Calculated properties

formula; case; method; remark; result
the (112) surface of anatase (I41/amd) TiO2; with water at a chemical potential of -1.5 eV from a free molecule's energy at 0 K, lowest termination found; r²SCAN+rVV10; not checked against measurements; "surface energy 1.18 J/m²; water coverage 0 H2O per nm²"
(111) surface of non-polar orthorhombic (Pbcn) Hf0.5Zr0.5O2; with water at a chemical potential of -1.5 eV from a free molecule's energy at 0 K, lowest termination found; r²SCAN+rVV10; this method missed its lab check; surface energy 1.35 J/m²
(010) surface of antipolar orthorhombic (Pbca) HfO2; long axis a, bare, lowest termination found; r²SCAN+rVV10; not checked against measurements; surface energy 2.23 J/m²
(110) surface of m-phase (P21/c) ZrO2; with water at a chemical potential of -1.0 eV from a free molecule's energy at 0 K, lowest termination found; r²SCAN+rVV10; this method missed its lab check; surface energy 0.98 J/m²